crystal; space group; functional; volume per atom [Å³/atom]
orthorhombic KNaPdTe₂; Pmmn, no. 59; DFT (r2SCAN); 30.0
Ba2HfSiO6; Fm-3m; PBE0; 12.3